C2As2F12N2Te4 in P21/c was studied in r²SCAN+D3(BJ), where its volume equals 18.4 Å³ per atom.